* Cd3ZnSe4 (space group Pm): GGA-PBEsol average electron effective mass 0.06 m₀
* orthorhombic LiSi₂N₃ (space group No. 36): revPBE average electron effective mass 0.60 m₀
* orthorhombic ScNbO₄ (space group No. 65): GGA-PBE average electron effective mass 0.88 m₀
* Sn2S3Se (space group Pmc21): LDA average electron effective mass 0.29 m₀
* 6H-SiC (space group P63mc), +2% biaxial strain in the (10-10) plane: GLLB-SC average electron effective mass 0.50 m₀; vs experimental value: unstrained SiC (6H, P63mc): electron mass = 0.69 m_e
* trigonal Al₃SbAs₂ (space group No. 156), ε_biax = -3% in the (0001) plane: PBEsol+D3 (remark: doubtful: the gap is so narrow that the bands may be inverted) average electron effective mass 0.31 m₀
* In₂SeS, nanosheet, uniaxial strain ε_yy = +4%, y in-plane and ⊥ shortest lattice vector: LDA average electron effective mass 0.19 m₀
* B-Nb₂O₅, uniaxial [010] strain of +0.8%: GGA-PBE average electron effective mass 1.18 m₀; vs experimental value: unstrained Nb2O5 (phase not stated): electron mass = 3 m_e (density-of-states)
* orthorhombic Pb₂BiTaO₆ (space group No. 38), ε_biax = -2.25% in the (001) plane: GGA-PBEsol average electron effective mass 0.53 m₀
* monoclinic Li₂GeS₃ (space group No. 9): LDA average electron effective mass 0.52 m₀
* orthorhombic AlTaO₄ (space group No. 60), ε_biax = +1% in the (001) plane: LDA average electron effective mass 0.86 m₀
* orthorhombic ZnGeN₂ (space group No. 33), ε_biax = +1.5% in the (001) plane: revPBE average electron effective mass 0.17 m₀
* tetragonal MgGeO₃ (space group No. 99): PBE+D3(BJ) average electron effective mass 0.24 m₀
* monoclinic Sn₄S₂TeSe (space group No. 6), ε_biax = +1.2% in the (001) plane: mBJ (remark: doubtful: the k-points may have missed a band edge, or a crossing of bands) average electron effective mass 0.38 m₀
* monoclinic Sc₃In₂N₅ (space group No. 12): GGA-PBE (remark: doubtful: the differences between the cells may be largely numerical noise or rounding) average electron effective mass 0.53 m₀
* rhombohedral LuInO₃ (space group No. 167): r²SCAN average electron effective mass 0.31 m₀
* rhombohedral Sc₃InAlN₅ (space group No. 160), ε_biax = +1% in the (0001) plane: r²SCAN average electron effective mass 0.44 m₀
* tetragonal La₂ScAlO₆ (space group No. 87), pressurized to 4 GPa: r²SCAN average electron effective mass 0.66 m₀
* rhombohedral ZnTiO₃ (space group No. 148), using the CdTiO₃ cell parameters: GGA-PBEsol (remark: doubtful) average electron effective mass 2.76 m₀
* orthorhombic Hf₃Ge₃N₈ (space group No. 44): GGA-PBE average electron effective mass 0.21 m₀
* orthorhombic AlB₃N₄ (space group No. 44): rVV10 average electron effective mass 0.92 m₀
* Y2GaAlO6 (space group R3): r²SCAN+rVV10 average electron effective mass 0.82 m₀
* Hf₂ZrS₂Se₄, nanosheet: r²SCAN+rVV10 (remark: doubtful) average electron effective mass 0.44 m₀
* cubic CaSO₄ (space group No. 216), uniaxial [111] strain of +2%: PBEsol+D3(BJ) average electron effective mass 0.53 m₀
* orthorhombic Sn₂CO₆ (space group No. 21): PW91 average electron effective mass 0.41 m₀
* InGa2N3 (space group R3), +1.2% biaxial strain in the (0001) plane: GGA-PBE average electron effective mass 0.08 m₀
* Mo4SSe7 (space group Pm), -1.5% biaxial strain in the (001) plane: r²SCAN+D3(BJ) (remark: doubtful) average electron effective mass 0.53 m₀
* monoclinic NiP₂: GGA-PBEsol (remark: doubtful: the gap is so narrow that the bands may be inverted) average electron effective mass 0.08 m₀
* CdHgS2 (space group Cm), +1% uniaxial strain along [100]: GGA-PBEsol (remark: doubtful: the gap is so narrow that the bands may be inverted) average electron effective mass 0.03 m₀
* LiAg3Cl4 (space group P-43m): PBEsol+U average electron effective mass 0.35 m₀
* orthorhombic Pb₂ZrTiO₆ (space group No. 44): PBEsol+U average electron effective mass 0.31 m₀
* cubic CaZrO₃ (space group No. 221): LDA average electron effective mass 0.50 m₀